Computed values

Task: estimate the HSE12s result for a neutral Ta-on-Al antisite in Ta2WAl [P4/mmm] (32-atom cell).
Answer: density of states N(E) averaged over approximately E<sub>F</sub> ± 0.4 eV 0.449 states/eV per atom

Q: What does hybrid DFT (HSE06) give for orthorhombic Ca<sub>3</sub>MgCuSe<sub>5</sub> [Imm2, orthorhombic]?
A: The density of states N(E) averaged over approximately E<sub>F</sub> ± 0.4 eV is 0.256 states/eV per atom.

Task: estimate the HISS result for P substituting for S (next to 2 Th) in Cs2ThH2S4 [P-1] (1 in 16).
Answer: calculated gap between the highest occupied and lowest unoccupied levels 1.731 eV, M<sub>tot</sub> per cell 1 Bohr magnetons and maximum spin magnetic moment on a single atom 0.605 Bohr magnetons

Task: estimate the DFT (r2SCAN) result for As at the Te position (As<sub>Te</sub>) (next to 2 Ti and 1 Zr) in monoclinic ordered Zr<sub>0.5</sub>Ti<sub>0.5</sub>Se<sub>1.5</sub>Te<sub>0.5</sub> [Pm, monoclinic] (1 in 4) (remark: doubtful: it includes the strain energy of another functional's geometry).
Answer: ΔE<sub>sub</sub> 1.02 eV

Q: What does DFT (PBEsol) give for orthorhombic ordered La<sub>2</sub>AsTe<sub>0.5</sub>S<sub>0.5</sub> [Imma, orthorhombic]?
A: The lowest zone-center optical phonon frequency (negative if imaginary) is 67.60 cm-1.

Task: estimate the DFT (LDA) result for Ge at the Sb position (Ge<sub>Sb</sub>) (site 1 of 2) in triclinic In<sub>6</sub>AlP<sub>5</sub>Sb<sub>2</sub> [P1, triclinic] (1 in 4) (remark: doubtful: it includes the strain energy of another functional's geometry).
Answer: ΔE<sub>sub</sub> 0.50 eV

Q: What does HISS give for rhombohedral MgCo<sub>4</sub>Ga<sub>3</sub>(11-20) [R-3m, rhombohedral] (10.1 Å film)?
A: The electron work function is 4.35 eV.

Task: estimate the mBEEF result for tetragonal TiRh<sub>2</sub>Al(100) [I4/mmm, tetragonal] (6.2 Å film) (remark: doubtful: it includes the strain energy of another functional's geometry).
Answer: surface energy per unit area 2.37 J m⁻²

Task: estimate the DFT (PBEsol) result for trigonal Au<sub>3</sub>In<sub>4</sub>Sn<sub>2</sub> [P-3m1, trigonal].
Answer: density of states N(E) averaged over approximately E<sub>F</sub> ± 0.4 eV 0.350 states/eV per atom

Task: estimate the DFT (PBEsol) result for a neutral H interstitial (H<sub>i</sub>) in orthorhombic MgNb<sub>2</sub>S<sub>4</sub> [Pnnm, orthorhombic] (28-atom cell, from the pure elements).
Answer: formation energy 0.88 eV

Task: estimate the DFT (PBEsol) result for Se at the Sb position (Se<sub>Sb</sub>) (next to 1 Al and 3 In) in monoclinic ordered In<sub>0.5</sub>Al<sub>0.5</sub>As<sub>0.5</sub>Sb<sub>0.5</sub> [Pm, monoclinic] (1 in 6) (remark: doubtful).
Answer: ΔE<sub>sub</sub> -0.52 eV

Q: What does rev-vdW-DF2 give for orthorhombic Sc<sub>2</sub>HfPd<sub>3</sub>Ge<sub>3</sub>(010) [Amm2, orthorhombic] (17.4 Å film)?
A: The density of states N(E) averaged over approximately E<sub>F</sub> ± 0.2 eV is 0.610 states/eV per atom.